{"formula": "NaSnP", "sg": "P63mc", "case": "scheme: MBD-FI, parts: layers", "xc": "HSE06+MBD-FI (on r2SCAN+rVV10's structures)", "remark": "unreliable with an alkali metal", "exfoliation energy at the HSE06+MBD-FI level [meV Å⁻²]": 77.3}
{"formula": "Cs5H4", "sg": "P-3m1", "case": "scheme: MBD-FI, parts: layers", "xc": "HSE06+MBD-FI (on r2SCAN+rVV10's structures)", "remark": "unreliable with an alkali metal", "exfoliation energy at the HSE06+MBD-FI level [meV Å⁻²]": 69.1}